formula  case  functional  remark  result
In-Ga-Zn oxide (amorphous, 1:3:2 metal atomic ratio)  O atom (neighbours Ga at 1.83 Å (which has 4 O), Ga at 1.87 Å (5 O), Ga at 1.96 Å (5 O)), no defects, quench #1, broadening = 1 eV, energy calibrated to expt. ZnO peak  LAK with a full core hole on r2SCAN geometries  such values missed their lab check; a learned potential made the glass  oxygen K-edge XAS onset (0.25 Mb cross-section threshold) 532.75 eV; center of mass of the O K-edge XAS spectrum between 528 and 548 eV 539.20 eV; oxygen K-edge absorption peak energy (1st of 2 peaks) 534.8 eV; photon energy of O K-edge absorption peak 2 of 2 539.7 eV
amorphous In-Ga oxide (In:Ga = 1:1)  O atom (neighbours Ga at 1.88 Å (which has 3 O), In at 2.12 Å (6 O), In at 2.17 Å (6 O); 3.1 Å from the defect) at an O vacancy (charge 0; the missing O was bonded to 1 In and 2 Ga; nearest metals Ga at 1.5 Å, Ga at 1.6 Å, In at 2.3 Å, In at 3.5 Å and Ga at 3.6 Å), 1 eV broadening, energy scale calibrated to ZnO's measured peak  r2SCAN with a full core hole  such values missed their lab check; a learned potential made the glass; includes a lasting rearrangement of the glass  oxygen K-edge XAS onset (0.25 Mb cross-section threshold) 531.68 eV; center of mass of the O K-edge XAS spectrum between 528 and 548 eV 538.12 eV; oxygen K-edge absorption peak energy (1st of 3 peaks) 533.5 eV; photon energy of O K-edge absorption peak 2 of 3 536.3 eV; O K-edge XAS peak energy E_peak (3rd of 3) 539.6 eV
amorphous InGaZnO4 (cooled at 3 K/ps)  O atom (neighbours In at 2.16 Å (which has 6 O), In at 2.18 Å (6 O), In at 2.19 Å (6 O); 3.76 Å from the defect) at an O vacancy (charge 0; the missing O was bonded to 2 Ga and 1 Zn; nearest metals Zn at 1.4 Å, Ga at 1.6 Å, Ga at 2.6 Å, Ga at 3.2 Å and Zn at 3.5 Å), 1 eV broadening, energy scale calibrated to ZnO's measured peak  LAK with a full core hole on r2SCAN geometries  such values missed their lab check; a learned potential made the glass  oxygen K-edge XAS onset (0.25 Mb cross-section threshold) 531.00 eV; center of mass of the O K-edge XAS spectrum between 528 and 548 eV 537.94 eV; oxygen K-edge absorption peak energy (1st of 2 peaks) 532.5 eV; photon energy of O K-edge absorption peak 2 of 2 537.4 eV
In-Ga-Zn oxide (amorphous, 1:2:1 metal atomic ratio)  O atom (neighbours Ga at 1.85 Å (which has 5 O), Zn at 1.91 Å (4 O), In at 2.13 Å (7 O)), no defects, quench #2, broadening = 1 eV, energy calibrated to expt. ZnO peak  r2SCAN with half a core hole  such values missed their lab check; a learned potential made the glass  oxygen K-edge XAS onset (0.25 Mb cross-section threshold) 531.99 eV; center of mass of the O K-edge XAS spectrum between 528 and 548 eV 539.31 eV; oxygen K-edge absorption peak energy (1st of 4 peaks) 533.8 eV; photon energy of O K-edge absorption peak 2 of 4 538.4 eV; O K-edge XAS peak energy E_peak (3rd of 4) 542.2 eV; O K-edge XANES peak energy (peak 4 of 4) 546.8 eV
amorphous In-Ga-Zn oxide (In:Ga:Zn = 10:1:1)  O atom (neighbours Zn at 1.94 Å (which has 4 O), Ga at 1.99 Å (5 O), In at 2.19 Å (6 O), In at 2.37 Å (6 O); 1.52 Å from the defect) at an O vacancy (charge +2; the missing O was bonded to 3 In and 1 Zn; nearest metals Zn at 2.1 Å, In at 2.2 Å, In at 2.3 Å, In at 2.3 Å and Ga at 3.4 Å), 1 eV broadening, energy scale calibrated to ZnO's measured peak  r2SCAN with a full core hole  such values missed their lab check; a learned potential made the glass  oxygen K-edge XAS onset (0.25 Mb cross-section threshold) 532.14 eV; center of mass of the O K-edge XAS spectrum between 528 and 548 eV 538.42 eV; oxygen K-edge absorption peak energy (1st of 2 peaks) 534.4 eV; photon energy of O K-edge absorption peak 2 of 2 539.3 eV
In-Zn-O in the amorphous phase (In:Zn at. ratio 1:1)  O atom (neighbours In at 1.97 Å (which has 5 O), In at 2.08 Å (6 O), In at 2.12 Å (6 O); 3.8 Å from the defect) at an O vacancy (charge +2; the missing O was bonded to 3 In and 1 Zn; nearest metals In at 2.1 Å, Zn at 2.5 Å, In at 2.6 Å, In at 2.6 Å and In at 3.5 Å), convolved with a 1 eV broadening function, energies calibrated on the observed peak of ZnO  r2SCAN with half a core hole  such values missed their lab check; a learned potential made the glass; includes a lasting rearrangement of the glass  oxygen K-edge XAS onset (0.25 Mb cross-section threshold) 531.01 eV; center of mass of the O K-edge XAS spectrum between 528 and 548 eV 538.64 eV; oxygen K-edge absorption peak energy (1st of 4 peaks) 533.5 eV; photon energy of O K-edge absorption peak 2 of 4 538.2 eV; O K-edge XAS peak energy E_peak (3rd of 4) 540.3 eV; O K-edge XANES peak energy (peak 4 of 4) 543.8 eV
In-Ga-O in the amorphous phase (In:Ga at. ratio 3:1)  mean spectrum of 8 random O atoms, no defects, quench #2, broadening = 1 eV, energy calibrated to expt. ZnO peak  r2SCAN with a full core hole  such values missed their lab check; a learned potential made the glass  oxygen K-edge XAS onset (0.25 Mb cross-section threshold) 531.65 eV; center of mass of the O K-edge XAS spectrum between 528 and 548 eV 538.21 eV; oxygen K-edge absorption peak energy (1st of 2 peaks) 533.4 eV; photon energy of O K-edge absorption peak 2 of 2 537.4 eV
In-Ga-Zn oxide (amorphous, 4:1:1 metal atomic ratio)  mean spectrum of 8 random O atoms, no defects, quench #4, broadening = 1 eV, energy calibrated to expt. ZnO peak  LAK with a full core hole on r2SCAN geometries  such values missed their lab check; a learned potential made the glass  oxygen K-edge XAS onset (0.25 Mb cross-section threshold) 531.82 eV; center of mass of the O K-edge XAS spectrum between 528 and 548 eV 538.26 eV; oxygen K-edge absorption peak energy (1st of 2 peaks) 533.9 eV; photon energy of O K-edge absorption peak 2 of 2 538.0 eV